1. Mo-site S substitution at the coincidence interface joining tetragonal MoSi₂(110) to TiN(001), one solute atom per 1.06 nm², matched at 6:12 surface cells, rotated by 1.7°, TiN strained by 2.7% and -3.8%: GGA-PBEsol (remark: the same calculation in r2SCAN missed its lab check; an idealized interface, with no sites tried inside the TiN) Rice-Wang change in the work of separation per solute atom (negative if embrittling) (solute on the TiN fracture surface) -0.46 eV
2. a-Ta₂O₅ with OH coverage of 4.7 nm⁻², O atom (in C3H8AlO2; bonded to H and Al) of the adsorbed product of the step O-AlMe(OiPr)* + H2O → O-Al(OH)(OiPr)* + CH4 (earlier: AlMe2(OiPr) monomer binds at O-H and loses Me as CH4), coverage 0.79 per nm²: PBEsol ΔSCF on r2SCAN+rVV10 geometries (remark: its lab check passed, but had no case like this; one small patch, and a learned potential made the glass; the surface is metastable, as it has a lower form; the product may have lower forms) core-level O 1s binding energy (from the vacuum level of the adsorbate-free surface, calibrated to one measured line) 535.85 eV, core-level O 1s binding-energy shift (relative to the substrate's own line) 0.51 eV
3. Al(Me-amd)(C₂H₅) adsorbed on Al-terminated NiAl(100), Me-amd: N,N'-dimethylacetamidinate: optB88-vdW//rev-vdW-DF2 (remark: the same calculation in rev-vdW-DF2 missed its lab check) formation energy (against Al(s), CH4(g), NH3(g) and H2(g)) 1.51 eV
4. dimer-reconstructed (100) face of Si₀.₅Ge₀.₅ with OH bound to each dimer's silicon atom and H to its germanium partner, alternating sides along the row, etch step (*Ge)(*GeH)(*Si)Si(OH) + HF(g) + H2O(g) → (*GeH)(*Si)SiF(OH) + *GeH + H2O(g) (HF breaking the Si-Ge back bond, with H2O as the proton's relay), at the Si that starts bonded to O at 1.66, Si at 2.36, Ge at 2.39 and Ge at 2.47 Å, whose 2.39 Å bond breaks, 1.22 nm² cell: transition-state theory on HSE06-D3(BJ)//r2SCAN+rVV10 with a ωB97M-V cluster correction (remark: r2SCAN+rVV10 missed its lab check on barriers; one random arrangement of the alloy) log10 of the rate constant of crossing the barrier in s⁻¹ (from the adsorbed state, 25 °C) -22.7, log10 of the rate constant of crossing the barrier in s⁻¹ (from the adsorbed state, 250 °C) -7.7, log10 of the rate constant of crossing the barrier in s⁻¹ (from the adsorbed state, 600 °C) 0.2
5. monoclinic hafnium oxide (P2₁/c), substitutional Zr on the Hf site neighboring an O interstitial (Zr_Hf–Oᵢ), charge +1, spin 1/2, about C1 symmetry, nucleus: Hf with 8 O at 2.04 to 2.78 Å, 2.78 Å from the atom with the most spin: HSE06 hybrid DFT (remark: this charge is never the stable one; the isotropic part lacks core polarization) isotropic ¹⁷⁷Hf hyperfine coupling a 4.61 MHz, axial ¹⁷⁷Hf hyperfine coupling b (A∥ = a + 2b) 1.77 MHz
6. gaseous NbBr, name: niobium monobromide: binary-encounter-Bethe (BEB) theory on G0W0 levels//ωB97X-D3(BJ) (remark: not checked against measurements) total electron-impact ionization cross section at 50 eV 11.8 Å², total electron-impact ionization cross section at 70 eV 11.7 Å², total electron-impact ionization cross section at 100 eV 10.8 Å², total electron-impact ionization cross section at 200 eV 8.01 Å², total electron-impact ionization cross section at 500 eV 4.49 Å², total electron-impact ionization cross section at 1000 eV 2.67 Å²
7. monoclinic Hf₀.₇₅Zr₀.₂₅O₂, space group P21/c, with Ti substituted on 6.25% of the cation sublattice, stress-free, one quasi-random Hf23Zr7Ti2O64 cell: HSE06 on r2SCAN+rVV10 geometries (remark: not checked against measurements) calculated band gap (counting any defect levels) 4.63 eV
8. gaseous Ga2(C6H14NO)2(Me)4 in the saturated vapor over solid Ga2(C6H14NO)2(Me)4 (C6H14NO has SMILES CC(C)N([O-])C(C)C), molecular crystal, space group P-1, 1 formula unit per primitive cell, hypothetical packing copied from the Al analogue: r2SCAN-D4//rev-vdW-DF2 (remark: the same calculation in rev-vdW-DF2 missed its lab check on differences between like compounds; melting and decomposition are ignored; this method overstates metal-organics' vapor pressures, on average over tenfold) mole fraction (at the temperature where the vapor pressure is 1 Torr) 1
9. α-cristobalite SiO2(101) with 4.9 single silanols per nm², S atom (in CoHS; bonded to H and Co; accepting an H bond from O) of the adsorbed product of the step O-Co(C5H5)* + H2S → O-Co(SH)* + CpH (earlier: CoCp2 binds at O-H and loses Cp as CpH), coverage 0.61 per nm²: HSE06 ΔSCF on r2SCAN+rVV10 geometries (remark: its lab check passed, but had no case like this; the product may have lower forms) core-level S 2p3/2 binding energy (from the vacuum level of the adsorbate-free surface, calibrated to one measured line) 167.89 eV
10. bare (111)-oriented iridium surface, C atom (bonded to 3 H and N; one of 4 alike) of intact adsorbed W(NtBu)2(NMe2)2, coverage 0.63 per nm²: PBEsol ΔSCF on r2SCAN+rVV10 geometries (remark: not checked against measurements) core-level C 1s binding-energy shift (relative to C bonded to 3 H and N in gaseous W(NtBu)2(NMe2)2, after adding the adsorbate-free surface's work function) -0.35 eV
11. single Ta atom adsorbed on Al(111) at a biaxial strain of −1.5%: GGA-PBEsol (remark: the same calculation in r2SCAN+rVV10 missed its lab check on metal adatoms) adsorption energy from the free atom (negative if bound) -5.235 eV
12. reaction Al(C2H5)(hfac)* → Al(hfac)* + C2H5* on Al/Cu-terminated η2-CuAl(001) (axes b < c < a), hfac: hexafluoroacetylacetonate: RPBE//rev-vdW-DF2 activation barrier from the adsorbed reactant 1.72 eV
13. CH₄ on clean tetragonal SrTiO₃(001) with an outermost SrO layer, coverage 0.83 per nm², intact: r2SCAN+rVV10 (remark: the real surface's reconstruction is left out) deformation energy of the surface 0.00 eV, deformation energy of the adsorbate 0.00 eV, interaction energy of the deformed adsorbate and surface -0.24 eV, nonlocal dispersion term of the adsorption energy -0.11 eV, zero-point energy change on adsorption 0.04 eV, highest harmonic wavenumber of the adsorbate 3135 cm-1
14. amorphous Ga-Zn oxide (Ga:Zn = 1:1), Ga atom (bonded to 4 O; 3.81 Å from the defect) at an O vacancy holding one H (charge -1; as H on metal; the missing O was bonded to 1 Ga and 3 Zn; nearest metals Zn at 1.7 Å, Ga at 1.7 Å, Zn at 1.8 Å, Zn at 2.1 Å and Zn at 3.7 Å): LAK on r2SCAN geometries (remark: such values missed their lab check; a learned potential made the glass; it may ionize in a larger cell; metals trap two of the electrons) quadrupole coupling C_Q of ⁷¹Ga -11.3 MHz
15. monoclinic ZrO2 (P21/c), Li on Zr's site, charge -2, spin 1/2, about C1 symmetry, nucleus: Zr with 7 O at 2.03 to 2.25 Å, 2.17 Å from the atom with the most spin: HSE06 hybrid DFT (remark: this charge is never the stable one; the isotropic part is numerically unsure by about 3 MHz; the isotropic part lacks core polarization) principal ⁹¹Zr hyperfine value (smallest in size) 11.9 MHz, principal ⁹¹Zr hyperfine value (middle in size) 12.1 MHz, principal ⁹¹Zr hyperfine value (largest in size) 14.2 MHz
16. solid Zr(C7H15N2O)4 (C7H15N2O has SMILES CCN(C)C([O-])=NC(C)C), molecular crystal, space group P21/c, 4 formula units per primitive cell, hypothetical packing copied from the Hf analogue: rev-vdW-DF2 density 1.287 g/cm³, lattice constant along the unique axis 19.439 Å
17. gallium antimonide (F4̄3m), in uniaxial strain normal to (100), lateral lattice held: r2SCAN meta-GGA (remark: not checked against measurements) ideal strength in uniaxial strain (first peak of the true stress) 13.8 GPa, engineering tensile strain at the peak stress 33 %, ratio of the ideal strength to the longitudinal modulus 0.161
18. OH- and H-passivated Si(100)-2×1 (one of each per dimer, OH lining one side of the row and H the other), N atom (in C12H31MoN4; bonded to H, 2 C and Mo; donating an H bond to O) of reacted Mo(NtBu)2(NMe2)2 (turned into C12H31MoN4 (with H from the slab, on O)), coverage 0.42 per nm²: r2SCAN+rVV10 (remark: the surface is metastable, as it has a lower form; other products may be lower) bond length N-H 1.02 Å, bond length N-C 1.47 Å, bond length N-Mo 2.30 Å, hydrogen-bond length from H to its acceptor (donated to O) 2.12 Å, height above the adsorbate-free surface's top heavy atom 1.5 Å
19. wurtzite gallium nitride, substitutional Fe on the Ga site neighboring the N vacancy (Fe_Ga–V_N), net spin 5 μB at charge +3 and 4 μB at charge +2, in a metastable form at charge +3: HISS mass-weighted displacement ΔQ between the charge states (+3/+2) 1.19 amu^½ Å, largest displacement of an atom between the charge states (+3/+2) 0.06 Å
20. titanium disilicide (Cmcm), free-standing 1.04 nm diameter [100] nanowire, 21 atoms per repeat, as Ti7Si14, 300 K, current along the wire: r2SCAN meta-GGA (remark: not checked against measurements) ballistic conductance 5.43 G₀, ballistic conductance per cross-sectional area 0.498 ×10¹⁵ S/m², ratio to the bulk's ballistic conductance per area 1.38, ratio to the bulk's conductivity (at the same constant relaxation time) 1.25
21. GaN (P63mc) with Sb on 2.78% of the N sites (1.2×10²¹ cm⁻³), periodic array of neutral dopants, at the undoped r2SCAN lattice, no spin-orbit coupling: LAK on r2SCAN geometries (remark: not checked against measurements) calculated mean energy of the second-lowest impurity band in the gap (above the valence band edge) 1.14 eV, calculated bottom of the second-lowest impurity band in the gap (above the valence band edge) 1.01 eV, calculated top of the second-lowest impurity band in the gap (above the valence band edge) 1.33 eV, filling of the second-lowest impurity band in the gap 100 %, share on Sb of the second-lowest impurity band in the gap 37 %, share on Sb's neighbors of the second-lowest impurity band in the gap 17 %
22. (CH₃)₃CNH₂* → CH₃C(CH₂)(CH₃)NH₂* + H* on Ru(0001) with 1.3 hfac ligands per nm² preadsorbed, 1.59 nm² cell, hfac: hexafluoroacetylacetonate: harmonic transition-state theory on RPBE//rev-vdW-DF2 (remark: may be too fast, as any rise to the separated fragments isn't counted) log10 of the forward rate constant in s⁻¹ (200 °C) 6.8, log10 of the forward rate constant in s⁻¹ (300 °C) 7.8, log10 of the forward rate constant in s⁻¹ (400 °C) 8.6
23. third intermediate in the aqueous cleavage of the Si-O bond of SiF3-OZr(OH)3 (a cluster model of a silicate of Zr) by water, 3 further explicit waters, in pure water, associative path; at this point: adduct: B3LYP-D4/C-PCM Si-O distance (bond to the leaving group) 1.803 Å
24. H interstitial near the amorphous Al₂O₃/monolayer WSe₂ interface, 0.4 Å into the monolayer WSe2 from interface 2, bonded to 1 O at charge +1, bonded to 2 Al at charge -1: HSE06+D3(BJ) (remark: one site in one model; a metastable level; its depth differs with its charge; this method missed its lab check; includes rebonding) vertical level above valence band of monolayer WSe2 (charge 0 to -1) 1.43 eV, relaxation energy after the vertical transition (charge 0 to -1) 1.38 eV, mass-weighted displacement ΔQ between the charge states (0/-1) 7.0 amu^½ Å